Simulation summary

* monazite-type SrSeO₄, (011) surface: r2SCAN specific surface energy 0.37 J/m²
* wolframite-type InTaO₄, (010) surface: r2SCAN ΔE_H* (anion site) 0.31 eV
* rocksalt YBi [No. 225], (110) surface: r2SCAN (remark: on (110), next to Bi and Y) DFT-r2SCAN reaction barrier for H₂ dissociation starting from the free molecule and clean surface 0.948 eV, dissociation barrier of adsorbed H₂ (r2SCAN) 1.16 eV, transition-state (TS) energy for H₂ splitting at the r2SCAN level 0.95 eV
* orthorhombic perovskite TbRhO₃: r2SCAN formation energy per atom -2.46 eV per atom
* Pb₇Ni₈NbI₈O₄₈ [No. 1]: HSE06 theoretical bandgap energy 1.76 eV
* SnBrCl [Pnma]: r2SCAN magnetic moment 0.00 μ_B/atom
* Mg₃In₂S₆ [No. 12]: r2SCAN volume 20.2 A^3/atom
* K₂Mg₃SiP₄ [No. 68], NM calculation: HSE06 volume 24.6 A^3/atom